Q: What does DFT (r2SCAN) give for an In atom (neighbours O at 2.10, 2.12, 2.13, 2.14 and 2.30 Å; H at 2.18 Å; nearest metal Zn at 2.85 Å; 2.18 Å from the defect) at an O vacancy holding two H (charge +1; as H2; the missing O was bonded to 2 In, 1 Ga and 1 Zn; nearest metals Zn at 2.2 Å, Ga at 2.3 Å, In at 2.6 Å, In at 2.6 Å and Ga at 3.2 Å) in low-density non-crystalline InGaZnO4 (mass density 4.75 g/cm³) (remark: not checked against measurements; a learned potential made the glass; this method's Ga and In couplings were 30 to 70% too small in two measured radicals; the isotropic part lacks core polarization; this form is never the stable one in HSE06)?
A: The ¹¹⁵In isotropic hyperfine coupling constant is 468 MHz, the ¹¹⁵In hyperfine coupling tensor principal component (smallest in magnitude) is 445 MHz, the intermediate-magnitude principal value of the ¹¹⁵In hyperfine tensor is 448 MHz and the principal ¹¹⁵In hyperfine coupling constant of greatest magnitude is 511 MHz.

Task: estimate the DFT (r2SCAN) result for an In atom (neighbours O at 2.12, 2.15, 2.16, 2.18 and 2.25 Å; H at 2.12 Å; nearest metal In at 3.19 Å; 2.12 Å from the defect) at interstitial H (charge 0; as H on metal; nearest metals Zn at 1.7 Å, In at 2.1 Å, Zn at 3.0 Å, Zn at 3.3 Å and In at 3.4 Å) in In-Zn-O in the amorphous phase (In:Zn at. ratio 2:1) (remark: a learned potential made the glass; the structure isn't a minimum in HSE06; this method's Ga and In couplings were 30 to 70% too small in two measured radicals; the isotropic part lacks core polarization; this form is never the stable one in HSE06).
Answer: ¹¹⁵In isotropic hyperfine coupling constant -235 MHz, ¹¹⁵In hyperfine coupling tensor principal component (smallest in magnitude) -210 MHz, intermediate-magnitude principal value of the ¹¹⁵In hyperfine tensor -244 MHz and principal ¹¹⁵In hyperfine coupling constant of greatest magnitude -251 MHz

Task: estimate the DFT (r2SCAN) result for an In atom (neighbours O at 2.09, 2.11, 2.12, 2.13 and 2.32 Å; nearest metal Zn at 2.97 Å; 2.2 Å from the defect) at an O vacancy (charge +1; the missing O was bonded to 2 In, 1 Ga and 1 Zn; nearest metals Ga at 2.1 Å, In at 2.2 Å, In at 2.5 Å, Zn at 2.5 Å and In at 3.5 Å) in a-InGaZnO (In:Ga:Zn = 5:1:3) (remark: not checked against measurements; a learned potential made the glass; the structure isn't a minimum in HSE06; it may ionize in a larger cell; this method's Ga and In couplings were 30 to 70% too small in two measured radicals; the isotropic part lacks core polarization; this form is never the stable one in HSE06).
Answer: ¹¹⁵In isotropic hyperfine coupling constant 373 MHz, ¹¹⁵In hyperfine coupling tensor principal component (smallest in magnitude) 353 MHz, intermediate-magnitude principal value of the ¹¹⁵In hyperfine tensor 356 MHz and principal ¹¹⁵In hyperfine coupling constant of greatest magnitude 411 MHz

Q: What does LAK on r2SCAN geometries give for an In atom (neighbours O at 2.12, 2.12, 2.18 and 2.30 Å; nearest metal Zn at 3.00 Å; 2.17 Å from the defect) with the most spin in its sphere at an O vacancy (charge +1; the missing O was bonded to 1 In and 3 Zn; nearest metals In at 2.2 Å, Zn at 2.4 Å, Zn at 2.5 Å, Zn at 2.6 Å and Zn at 3.3 Å) in In-Zn-O in the amorphous phase (In:Zn at. ratio 1:2) (remark: not checked against measurements; a learned potential made the glass; the structure isn't a minimum in HSE06; it may ionize in a larger cell; the isotropic part lacks core polarization; this form is never the stable one in HSE06)?
A: The ¹¹⁵In isotropic hyperfine coupling constant is 3681 MHz, the ¹¹⁵In hyperfine coupling tensor principal component (smallest in magnitude) is 3593 MHz, the intermediate-magnitude principal value of the ¹¹⁵In hyperfine tensor is 3602 MHz and the principal ¹¹⁵In hyperfine coupling constant of greatest magnitude is 3848 MHz.